First-principles data

* O₅SrV₂ [Pmmn]: r2SCAN+U crystal density 4.19 g/cm³, formation energy with respect to competing phases -1 meV atom⁻¹
* tetragonal scheelite BiO₄V(112) slab: r2SCAN+rVV10 surface energy 0.71 J/m^2
* Ba₂GeSe [Cmcm]: r²SCAN (remark: without scattering by electrons; metallic, and in good metals electrons carry most of the heat; the lattice part leaves out scattering by electrons, so may be too high) κ_lat along the a axis at room temperature from the phonon Boltzmann equation in r2SCAN 3.88 W/(m·K), r2SCAN lattice thermal conductivity κ_L in the b direction at room temperature from the phonon Boltzmann equation 1.29 W/(m·K), c-axis phonon thermal conductivity κ_ph at room temperature (Boltzmann transport equation, r²SCAN meta-GGA) 3.95 W/(m·K), Tr(κ_L)/3 of the isotopically pure material at room temperature (BTE, r2SCAN functional) 3.08 W/(m·K), highest principal lattice thermal conductivity (LTC) at room temperature from an r2SCAN phonon BTE calculation 3.95 W/(m·K)
* orthorhombic perovskite CaO₃Ti: r2SCANh magnetic moment per atom 0.00 μB/atom
* rock-salt MgS [Fm-3m]: GW (G0W0 from r2SCAN) calculated electronic band gap 4.79 eV
* I₅In₃Sn [P2₁2₁2₁]: r2SCAN+rVV10 atomic volume 37.3 Å^3/atom
* beta-Li₃O₄V: an optimally tuned hybrid (PBE-based) calculated difference between the minimum direct gap and the fundamental gap with the optimally tuned hybrid functional 0.07 eV, optimally tuned α_SR 25.9 %, Wannier function spread (tuning orbital) 1.00 Å²
* CuGe₃Sc₃ [C2/m]: linear response in r2SCAN EPC constant λ 0.26